diode avalanche simulation with ionisation coefficients from HSE06-matched PBE bands and PBE phonons predicts that AlSb with a thickness of 1.5 µm and a doping concentration of 1 × 10¹⁵ cm⁻³ has a breakdown voltage VB of 45.3 V. VASP (mBJ) predicts that 10 µm of 4H-BP, doped to 1e16 cm⁻³ has a breakdown voltage VB of 462 V and a field for an electron ionization rate of 10⁴ cm⁻¹ of 1.34 MV/cm. VASP (mBJ) predicts that 2e15 cm⁻³ doped 4H-GaN of thickness 15 µm has a breakdown voltage VB of 3370 V and a field for an electron ionization rate of 10⁴ cm⁻¹ of 4.24 MV/cm. VASP (PBE) gives a 20-µm-thick 2H-AlGaN₂ drift layer doped to 1.8 × 10¹⁶ cm⁻³ a breakdown voltage VB of 1530 V, a peak electric field at breakdown of 3.38 MV/cm, a log10 tunneling leakage at breakdown of -4.21 A/cm² and a hole impact ionization threshold energy of 4.01 eV. PBE bands corrected to HSE06 with PBE electron-phonon scattering, in energy-diffusion and device equations predicts that a 14 µm thick 3C-C layer with a doping concentration of 2 × 10¹⁵ cm⁻³ has a breakdown voltage VB of 2810 V. PBE bands corrected to HSE06 with PBE electron-phonon scattering, in energy-diffusion and device equations predicts that 7e15 cm-3 doped 3C-SiC of thickness 10 µm has a breakdown voltage VB of 622 V. VASP (mBJ) predicts that a 6-µm-thick 2H-BN drift layer doped to 1 × 10¹⁶ cm⁻³ has a breakdown voltage VB of 3800 V, a field for an electron ionization rate of 10⁴ cm⁻¹ of 9.63 MV/cm and a hole impact ionization threshold energy of 8.35 eV. VASP (PBE) gives 1.4 µm of InP, doped to 3e16 cm⁻³ a breakdown voltage VB of 33.6 V, a log10 tunneling leakage at breakdown of 2.78 A/cm², an electron ionization threshold energy of 2.79 eV, a drift velocity of electrons at the breakdown electric field of 0.605 10⁷ cm/s and a field for a hole ionization rate of 10⁴ cm⁻¹ of 0.300 MV/cm.